Simulation summary

compound, symmetry, system, functional, remark, result
TaPt2, I4/mmm, "(001) surface plane, 8.4 Å film", r2SCAN+SOC, -, DOS within ~0.2 eV of E_F 0.746 states/eV per atom
AuZnGe, F-43m, "(110) surface plane, 8.6 Å film", optPBE-vdW, doubtful, DOS within ~0.2 eV of E_F 0.429 states/eV per atom
ScPt2In, P4/mmm, "(110) surface plane, 12.1 Å film", DFT (r2SCAN), doubtful, DOS within ~0.2 eV of E_F 0.426 states/eV per atom
ScAl2, P6/mmm, "(11-20) surface, 8.9 Å film", DFT-LDA, -, DOS within ~0.2 eV of E_F 0.597 states/eV per atom
Ni2Al5, C2/c, "(001) surface, 9.9 Å film", DFT (r2SCAN), -, DOS within ~0.2 eV of E_F 0.355 states/eV per atom
ordered AlP0.5As0.5, P-6m2, -, MVS, -, DOS within ~0.2 eV of E_F 0.171 states/eV per atom; mean carrier speed at the Fermi energy 4.675 10⁵ m/s
Hf2ZrNi, Pnma, "(100) surface plane, 8.8 Å film", WC, -, DOS within ~0.2 eV of E_F 1.083 states/eV per atom
CaIr2RhAl4, R-3m, "(10-10) surface plane, 6.1 Å film", DFT (PBEsol), -, DOS within ~0.2 eV of E_F 0.407 states/eV per atom
Sr8Ca, I4/mmm, "(001) surface, 5.9 Å film", hybrid DFT (HSE06), doubtful, DOS within ~0.2 eV of E_F 1.066 states/eV per atom
Hf2CrSi2, P4/mbm, -, SOGGA, -, DOS within ~0.2 eV of E_F 0.494 states/eV per atom
PdAg2, I4/mmm, "(001) surface plane, 5.9 Å film", DFT (r2SCAN), -, DOS within ~0.2 eV of E_F 0.327 states/eV per atom
Sr2Cu, -, "(110)-cut slab, about 8 Å thick", DFT (r2SCAN), -, DOS within ~0.2 eV of E_F 0.987 states/eV per atom
CrB-type YGe, Cmcm, "(110) surface, 15.8 Å film", DFT (r2SCAN), -, DOS within ~0.2 eV of E_F 0.587 states/eV per atom
Ru4PdSi5, P4/mmm, "(110) surface plane, 6.2 Å film", hybrid DFT (HSE06), -, DOS within ~0.2 eV of E_F 0.329 states/eV per atom
CrIr, P4/mmm, -, HISS, -, DOS within ~0.2 eV of E_F 0.450 states/eV per atom; mean carrier speed at the Fermi energy 7.385 10⁵ m/s
Mg2NiSi, P63/mmc, -, DFT (PBEsol), -, DOS within ~0.2 eV of E_F 0.346 states/eV per atom
SmPdP, P63/mmc, "(11-20) surface plane, 6.2 Å film", DFT (PBEsol), -, DOS within ~0.2 eV of E_F 3.082 states/eV per atom; spin polarisation of the electronic states near the Fermi level 79.10 %; maximum local spin moment 5.518 μB
Sr2PtIn6, P-3m1, "(10-10) surface plane, 17.1 Å film", HSEsol, doubtful, DOS within ~0.2 eV of E_F 0.448 states/eV per atom
ZrAu2, I4/mmm, "(100) surface plane, 5.3 Å film", hybrid DFT (HSE06), doubtful, DOS within ~0.2 eV of E_F 0.410 states/eV per atom
La2SnSe5, Pbam, "(100) surface, 12.1 Å film", DFT (r2SCAN), -, DOS within ~0.2 eV of E_F 0.105 states/eV per atom
Rh5AgIn4, P4/mmm, "(101) surface, 9.4 Å film", DFT (PBEsol), -, DOS within ~0.2 eV of E_F 0.644 states/eV per atom
Zr3CAs, Cmcm, -, DFT (r2SCAN), -, DOS within ~0.2 eV of E_F 0.389 states/eV per atom
Ca2Ag3In2, C2/m, -, DFT (PBEsol), -, DOS within ~0.2 eV of E_F 0.519 states/eV per atom
Ni2CuIn2, P3m1, -, r2SCAN+rVV10, -, DOS within ~0.2 eV of E_F 0.557 states/eV per atom
Mg5NiZn4, P4/mmm, -, DFT-LDA, -, DOS within ~0.2 eV of E_F 0.340 states/eV per atom
Y3Sb2S, P-3m1, -, HSE12s, -, DOS within ~0.2 eV of E_F 0.255 states/eV per atom
YPd2Si2, I4/mmm, "(100) surface plane, 12.3 Å film", DFT (r2SCAN), -, DOS within ~0.2 eV of E_F 0.589 states/eV per atom
PdCuSn2, P-3m1, "(11-20) surface plane, 4.1 Å film", r2SCAN+SOC, doubtful, DOS within ~0.2 eV of E_F 0.416 states/eV per atom
Ti3AgTe6, R-3, "(11-20) surface plane, 9.8 Å film", N12, -, DOS within ~0.2 eV of E_F 0.567 states/eV per atom
Sc4InBiN2, P-6m2, "(11-20) surface plane, 6.6 Å film", DFT-LDA, -, DOS within ~0.2 eV of E_F 0.773 states/eV per atom
BaGa2Ge2, P-3m1, "(11-20) surface plane, 10.8 Å film", DFT-LDA, -, DOS within ~0.2 eV of E_F 0.115 states/eV per atom
Ba3Mg2Zn, P4/mmm, "(110) surface plane, 11.6 Å film", r2SCAN+SOC, doubtful, DOS within ~0.2 eV of E_F 1.097 states/eV per atom